Computed values

wz-CoO(0001) with 5.7 bridging OH nm⁻², as a model of the native oxide on cobalt, inhibitor layer of aniline (bound by aniline + OH* → C6H6N* + H2O), 0.7 molecules per nm² in a 1.40 nm² surface cell
functional: r²SCAN+rVV10
⟨d(N–Co)⟩ for bonds to the surface: 1.99 Å
⟨d(C–Co)⟩ for bonds to the surface: 2.21 Å
mean Bader charge of the largest adsorbed fragment of a molecule: -0.63 e
change in the cell's dipole moment from the uninhibited surface (positive if its positive end points outward): 0.07 e Å